Calculated properties

carbon diselenide (CSe2) in Cmce was studied in HSE06, where its calculated minimum direct band gap equals 2.812 eV.

Within PBEsol, CuZnZr6 in Pm-3 is found to have an enthalpy of formation of -0.09 eV atom⁻¹.

Within PBEsol, Br6HfSe2Zn3 in P2_1/c is found to have an electron band mass of 0.65 m_e.

Within r2SCAN, Bi4Se3 in C2/m is found to have a Voigt–Reuss–Hill shear modulus of 11.50 GPa, a Hill-averaged Young's modulus of 29.61 GPa, an isotropic Poisson ratio (VRH) of 0.287, a longitudinal acoustic velocity (polycrystalline average) of 2.223 km s⁻¹, a speed of sound (shear waves, polycrystal) of 1.214 km s⁻¹ and a ΘD (elastic) of 126.2 K.

Fe2Ni3Pd3 in Pmmm (biaxially strained by -3% in the (001) plane, cell otherwise fixed) was studied in LDA, where its magnetization M equals 1.10 μB per atom.

Co2GaGe in Fm-3m (uniaxial [111] strain of +0.75%) was studied in LDA, where its magnetization M equals 0.22 μB per atom.

CoHfPtZr in F-43m was studied in PBEsol+DMFT, where its calculated E_gap equals 0.00 eV.

AuBa4CuSb2 in P4/mmm was studied in r2SCAN, where its enthalpy of formation equals -0.90 eV atom⁻¹.